Computed values

At the LAK level, PbSnSi$_2$CGe$_3$ (Cm) (remark: doubtful: it includes the strain energy of another functional's geometry) shows an energy relative to the composition-weighted average of Sn$_2$Si$_2$CGe$_3$ and Pb$_2$Si$_2$CGe$_3$ in their Cm forms of 22.84 meV atom⁻¹.